TaFe2B in Cmcm by r²SCAN -> electronic DOS in a window of about ±0.4 eV centered on the Fermi energy 0.565 states/eV per atom, spin polarization near the Fermi level -13.33 %, Voigt–Reuss–Hill shear modulus 145.1 GPa, E_Hill 358.3 GPa, maximum local spin moment 2.041 μB, Poisson's ratio (Hill) 0.234
tetragonal S1 Sc2 Te1 in #123 by r²SCAN -> c13 23.04 GPa, c33 197.5 GPa, c44 20.73 GPa, Poisson's ratio (Hill) 0.290, polycrystalline P-wave velocity 5.295 km/s, polycrystalline shear wave velocity 2.882 km/s
La2YNi9 in R-3m, +3.38% shear strain between [0001] and [1-100] by HSE -> electronic DOS in a window of about ±0.4 eV centered on the Fermi energy 0.499 states/eV per atom
orthorhombic Fe2 O2 Sc1 Y5 in #38, at the lattice parameters of Y5ScGa2O2 by HISS -> maximum local spin moment 2.895 μB
MnV in Pm-3m by GW (G0W0 from PBE) -> calculated band gap Eg 0.00 eV
Fe2PtNi5 in Cmmm, +1.5% biaxial strain in the (001) plane by r²SCAN -> electronic DOS in a window of about ±0.2 eV centered on the Fermi energy 0.609 states/eV per atom, spin polarization near the Fermi level -53.85 %, maximum local spin moment 3.232 μB
rhombohedral Hg2 S1 Se3 Zn2 in #160 by BEEF-vdW -> volume 26.8 A^3/atom
trigonal F6 Ge1 Mn2 in #162 by r²SCAN -> average electron effective mass 0.76 m_e